DFT results

r2SCAN+rVV10 predicts that HfPdAu in I4mm has a mean atomic volume of 17 Å^3/atom.

r2SCAN+rVV10 gives BN in P-6m2 (+3% uniaxial strain along [1-100], other dimensions held) (remark: doubtful) a hole effective mass (harmonic mean over directions) of 1.303 m_0.

MACE-MPA-0 (machine-learned potential) predicts that BaAuZn2Si in I4mm (remark: without LO-TO splitting) has an ω_max(Γ) of 215 cm^-1.

r²SCAN predicts that InAl₂Ru₁₂ in I4/m, #87 has a mean atomic volume of 14 Å^3/atom.

MACE-MPA-0 (machine-learned potential) predicts that SiGeS4 in P2221 has a mean atomic volume of 24 Å^3/atom.

r²SCAN predicts that Ru₂CoY₂ in Immm, #71 has a magnetization M of 0.3 Bohr magnetons per atom.

PET-OMat-S (machine-learned potential) predicts that Co₃Ag₂ in I4/mmm, #139 has a mean atomic volume of 14 Å^3/atom.

HSE06 predicts that TiNbRh6In4 in Cmmm has a heat of formation of -0.7 eV atom⁻¹.

PBEsol gives Ga₃Co₄V in Cmcm, #63 a d_max from V to its first coordination shell of 2.479 Å.

r²SCAN predicts that FeLaMg₂Ba in P4/mmm, #123 (P4/mmm ordering) has a lattice constant a of 5.399 Å, a unit-cell edge length c of 4.852 Å, a theoretical density of 4.470 g/cc and an average nearest-neighbor distance of 2.776 Å.

PBEsol gives Cu₆Ni in Fmmm, #69 a mean atomic volume of 11 Å^3/atom.

PBEsol predicts that CdLiRbSe₂ in I-4m2, #119 has a bulk modulus B0 of 24 GPa.